wurtzite CdSe (P6₃mc) in which I replaces 6.25% of the Se atoms, a dopant density of 1.1×10²¹ cm⁻³, neutral dopants in a periodic supercell, lattice constants fixed at the undoped r2SCAN+rVV10 values, without SOC
functional: TASK on r2SCAN geometries
remark: not checked against measurements
number of free electrons per dopant atom: 1

bare NiSi (010) substrate (Pnma axes, b < a, c), surface Ni atom (bonded to 4 Si, and to Zr of the adsorbate; level with the adsorbate-free surface's top heavy atom) beside intact adsorbed ZrCp(NMe2)3, surface coverage 0.44 nm⁻²
functional: PBEsol ΔSCF on r2SCAN+rVV10 geometries
remark: its lab check passed, but had no case like this; the thin slab distorts; the surface is metastable, as it has a lower form; partly dissociated, with a bond stretched by over 18%; its calibration, in a metal, may not carry over
binding energy of the Ni 2p3/2 photoemission line (zero at the Fermi level, calibrated using one measured line): 852.94 eV

Co(0001) surface, no adsorbates or surface termination groups, reaction F* + BF2* → BF3 (ligand's removal by a reducing agent's fragment; following BF3 → BF2* + F*; the grafted B is bonded to two Co of the surface), lateral cell area of 0.84 nm²
functional: rev-vdW-DF2//r2SCAN+rVV10
remark: not checked against measurements
energy change of reaction, final state = separated products: -0.49 eV
reaction energy to the adsorbed products, before desorption: -0.46 eV
energy cost of desorbing the gaseous product from the surface: -0.03 eV

bare Ge(100), with buckled dimers (p(2×2)), Si atom (in SiH3; bonded to 3 H, and to Ge of the surface) of reacted SiH3Cl (split into SiH3 (on Ge) and Cl (on Ge)), coverage 0.78 per nm²
functional: HSE06 ΔSCF on r2SCAN+rVV10 geometries
remark: its lab check passed, but had no case like this; other products may be lower
binding energy Eb of the silicon 2p3/2 level with respect to the vacuum level of the surface without adsorbates (calibrated to one measured line): 104.88 eV

interstitial O in amorphous In-Ga-Zn oxide (In:Ga:Zn = 3:2:1), at a site where it rests at charge 0 as a peroxide ion, with O bonded to In at 2.28 Å, In at 2.43 Å, In at 2.49 Å, and O bonded to In at 2.14 Å, In at 2.20 Å, In at 2.43 Å, Fermi level at the conduction band minimum, against ½O2
functional: DFT (r2SCAN)
remark: a learned potential made the glass; not checked against measurements, and a related check on crystals missed; one site in one model
E_f (q = 0): 0.87 eV
E_f (q = -2): -1.24 eV

carbon adatom on ruthenium (10-10)
functional: transition-state theory on r2SCAN+rVV10 with PBEsol's prefactor
remark: this method missed its lab check on barriers; the slab's magnetism may be an artefact
single-path hopping rate in the most favourable direction at 25 °C: 4.0 s⁻¹
single-path hopping rate in the most favourable direction at 100 °C: 1200 s⁻¹
single-path hopping rate in the most favourable direction at 250 °C: 760000 s⁻¹
single-path hopping rate in the most favourable direction at 400 °C: 2.7e+07 s⁻¹

baddeleyite-type hafnium dioxide, Ti_Hf-Sc_Hf complex, charge 0, spin 1/2, about C1 symmetry, nucleus: O with 2 Hf at 2.04 to 2.05 Å and 1 Sc at 2.12 Å, 2.7 Å from the atom with the most spin
functional: PBEsol on HSE06 geometries
remark: a lower, rearranged state exists
isotropic hyperfine parameter a for ¹⁷O: -5.66 MHz
axial component of the ¹⁷O hyperfine tensor, (A∥ − A_iso)/2: -14.1 MHz
¹⁷O CQ: 1.31 MHz
Voronoi atomic spin population ρ: 0.091 electrons

4H-carborundum (P6_3mc), Al_C, 4H, Al_C(h), off-center and interstitial-plus-vacancy-like, charge +4, 1 unpaired electron, [Al_C] = 1e20 cm⁻³, free-carrier scattering not included, direction-averaged value
functional: r2SCAN + T-matrix and Boltzmann transport
remark: this method missed its lab check on dopants that give free carriers; the defect's scattering is probably a little low; leaves out scattering by the defect's spin or reorientation; rough, as its electronic state depends on the k-points
kL (T = 200 K): 196 W/m·K
kL (T = 400 K): 98.0 W/m·K
kL (T = 600 K): 70.7 W/m·K

an O vacancy near the interface of amorphous SiO2 on β-Ga2O3(-201), 3.1 Å into the amorphous SiO2 from interface 2, at a site bonded to 2 Si
functional: hybrid DFT (HSE06)
remark: one site in one model; includes a wider rearrangement of the stack; its rebonding leaves an atom further out short of a bond; not converged with the cell's size; this method missed its lab check; includes rebonding
total mass-weighted displacement, +2/0: 29.1 amu^½ Å

SiH2(NEt2)2 adsorbed on amorphous Al2O3 with 7.2 F per nm², molecular adsorption, coverage 0.45 nm⁻²
functional: rev-vdW-DF2//r2SCAN+rVV10
remark: not checked against measurements; one small patch, and a learned potential made the glass; the surface is metastable, as it has a lower form
adsorption energy, defined as E(adsorbate/surface) − E(surface) − E(free adsorbate): -1.73 eV

wurtzite aluminium nitride (P6_3mc), Zn_Al-Y_Al complex, charge +1, spin 1, about C1 symmetry, nucleus: Y with 5 N at 2.14 to 2.86 Å, part of the defect, 2.18 Å from the atom with the most spin
functional: DD-PBE0 on HSE06 geometries
remark: the isotropic part lacks core polarization
⁸⁹Y Fermi contact coupling a_iso: -11.3 MHz
anisotropic ⁸⁹Y hyperfine parameter b (A∥ = a + 2b): -5.57 MHz

the reactant complex of the gas-phase addition MoO2Br2 + HCOOH → MoO(HCOO)(OH)Br2, singlet
functional: PBE0-D3(BJ)//ωB97X-D3(BJ)
remark: not checked against measurements
H − H(separated reactants) at 298 K: -43.8 kJ mol⁻¹

vacuum-separated Hf0.5Zr0.5O2 (-111) slab containing 6 cation layers and constructed from the monoclinic structure (space group P21/c), planes alternating Hf and Zr, unpassivated, 2 Nd substituting Hf plus 1 O vacancy per 44 Å² surface cell, dopants mid-film
functional: r2SCAN+rVV10
remark: not checked against measurements
Nd solution energy with hexagonal Nd2O3 as source and monoclinic HfO2 as sink: 0.865 eV per Nd
magnitude of the doping-induced change in the vacuum-level step: 0.36 eV

clean amorphous InGaZnO4 surface, reaction TiCl4 → TiCl3* + Cl* (dissociative adsorption), lateral cell size 1.16 nm²
functional: r2SCAN+rVV10
remark: one patch of a glass that a learned potential made; so low a frequency is only rough
lower limit for the imaginary reaction-coordinate frequency of the activated complex: 92 cm-1

tungsten mononitride (Pm-3m), B bound to the W vacancy, B uptake from B2H6 with H2 evolution, at a site bordered by 3 N, counting the cost of creating the vacancy by moving one W to its elemental phase
functional: r2SCAN+rVV10 on rescaled r2SCAN geometries
remark: not checked against measurements
solution energy E_sol excluding zero-point energy: 3.10 eV
energy of dissolution (r2SCAN ZPVE included): 2.81 eV

AlMe2(OiPr) adsorbed on bare β-Ga2O3(010), coverage 0.73 per nm², reacted: split into AlC4H10O (on Ga and O) and CH3 (on Ga), 1 Al-C bond opened
functional: RPBE-D3//r2SCAN+rVV10
remark: not checked against measurements; counts from the monomer, though the vapour can be largely dimers; the surface is metastable, as it has a lower form; other products may be lower
ΔE_ads, reactive, from the gas phase (exothermic < 0): -5.50 eV

added boron atom in amorphous W2N, in one cell, at the most stable site, with nearby atoms W 2.14, W 2.21, W 2.32, W 2.34, W 2.37, W 2.59, W 2.60 Å away
functional: DFT (r2SCAN)
remark: a learned potential made the glass
lowest of the three normal-mode frequencies of boron in a rigid host: 368 cm-1
B vibrational frequency (host atoms fixed, middle of three modes): 468 cm-1
frequency of the highest of three localized B vibrations with the host held fixed: 709 cm-1

cubic strontium titanium oxide (Pm-3m), Br_O, μi = μi(pure element) for every species
functional: r2SCAN with HSE06 band edges
remark: not converged with the cell's size; not checked against measurements
formation energy with the Fermi level at midgap: 4.24 eV
preferred defect charge q with the electron chemical potential at mid-gap: 1 e

HfZrO4 (Pc), Sc on Hf's site next to Ta on Hf's site, an ordered alloy, in its lowest form at each charge
functional: hybrid DFT (HSE06)
remark: the supercell may bias an open shell's anisotropy; not checked against measurements
lowest principal elastic dipole moment at charge +1 and EF = Ev (positive sign: defect expands the lattice): -6.4 eV
middle of the three eigenvalues of the elastic dipole P, charge state q = +1, Fermi level pinned at the VBM, P > 0 for expansion: -2.8 eV
maximum principal elastic dipole, charge +1, EF − E_VBM = 0 (positive for expansion): -2.1 eV

aqueous-phase reaction of HF and H3O⁺ with the Si cluster model SiH2(OH)-SiH3 that breaks the Si–Si bond, associative mechanism, not the lowest pathway located, 3 additional explicit waters, preformed etchant complex at 1 mol/L
functional: DLPNO-CCSD(T)/CBS//B3LYP-D4 plus ωB97M-V/SMD solvation
remark: this method missed its lab check
maximum Gibbs energy rise from the reactants or any minimum to a later transition state at 25 °C: 116.8 kJ mol⁻¹

Hf_N in free-standing monolayer h-BN
functional: r2SCAN+rVV10
remark: such values missed their lab check
charge-state transition level (2+/+) referenced to the VBM: -1.55 eV
charge-state transition energy E(+2/+1) on the absolute vacuum scale: -7.59 eV

zinc-blende gallium(III) arsenide, Au_Ga, total spin moment of 2 μB in the 0 charge state and 1 μB in the -1 charge state
functional: DD-r2SCAN
remark: the spin is unsure; such values missed their lab check
emission linewidth at 0 K for electron capture by the 0 charge state: 0.09 eV
0 K emission peak width (FWHM) for capture of a VBM hole by the -1 charge state: 0.09 eV

cubic diamond (carbon), H_i-Al_C complex, total spin moment of 0 μB in the 0 charge state and 1 μB in the -1 charge state
functional: DFT (r2SCAN)
remark: the pair isn't bound at some charges; one vibration describes it poorly; such values missed their lab check
Huang–Rhys factor for lattice relaxation after the charge-state change -1 → 0, evaluated in charge state 0: 12
effective harmonic phonon energy of the q = 0 potential energy curve in the 0/-1 configuration coordinate diagram: 132 meV
effective harmonic phonon energy of the q = -1 potential energy curve in the 0/-1 configuration coordinate diagram: 109 meV
0 K emission peak width (FWHM) for capture of a VBM hole by the -1 charge state: 0.19 eV

Ir(111) surface, no adsorbates or surface termination groups, reaction RuO4 → RuO3* + O* (dissociative adsorption), lateral cell area of 1.02 nm²
functional: r2SCAN+rVV10
remark: not checked against measurements
E_ads before reaction (negative = bound): -3.40 eV
energy of the product relative to the separated reactants: -3.47 eV
reaction energy relative to the separated reactants, product at the best site found: -4.02 eV